Computed values

r2SCAN+rVV10 predicts that non-crystalline Se<sub>50</sub>Te<sub>34</sub>Ge<sub>16</sub> (remark: a learned potential made the glass) has a mean Born effective charge (BEC) on germanium atoms of 2.63 e, a mean Born effective charge (BEC) on selenium atoms of -1.25 e and a mean Born effective charge (BEC) on tellurium atoms of 0.58 e.